Calculated properties

We ran r2SCAN+rVV10 on orthorhombic Cs3RbOCl2 in Immm and found that its calculated Eg is 0.77 eV.
We ran HSE06 hybrid DFT on Ru-1212 (Ru-1212) in P4/mbm and found that its calculated Eg is 0.00 eV.
We ran r2SCAN meta-GGA on tetragonal PtSi (platinum silicide) in I4/mcm and found that its calculated Eg is 0.00 eV. Experimentally, PtSi (B31, Pnma) has a band gap of 0 eV (a metal, no gap).
We ran HSE06 hybrid DFT on hexagonal PrAuSn in P6_3/mmc (remark: 4f levels left out) and found that its calculated Eg is 0.00 eV.
When Y2MgPd in P4/mmm is calculated with r2SCAN meta-GGA, the calculated Eg is 0.00 eV.
When orthorhombic Cs2VI2Cl4 in Immm is calculated with HSE06 hybrid DFT, the calculated Eg is 1.34 eV.
We ran r2SCAN meta-GGA on monoclinic LiCu3Ru2O6 in C2/m and found that its calculated Eg is 0.42 eV.
We ran HSE06 hybrid DFT on K2Be3SiAs4 in C222 and found that its calculated Eg is 1.52 eV.
We ran HSE06 hybrid DFT on CuF3 in R-3c and found that its calculated Eg is 3.73 eV.
When monoclinic Sr2NiPaO6 in C2/m is calculated with HSE06 hybrid DFT, the calculated Eg is 1.73 eV.
We ran r2SCAN meta-GGA on tetragonal MgPt6In in P4/mmm and found that its calculated Eg is 0.00 eV.
We ran r2SCAN+rVV10 on Rb2CoMnSe4 in Fddd and found that its calculated Eg is 0.00 eV.
We ran HSE06 hybrid DFT on triclinic C18H16BrFO2 in P1 and found that its calculated Eg is 4.86 eV.
When orthorhombic ordered FrI0.2Br0.8 in Immm is calculated with HSE06 hybrid DFT, the calculated Eg is 4.47 eV.
We ran HSE06 hybrid DFT on orthorhombic KGd2CuSe4 in Cmcm and found that its calculated Eg is 1.66 eV.
We ran GW (G0W0 from r2SCAN) on LiAs in P21/c and found that its calculated Eg is 1.19 eV.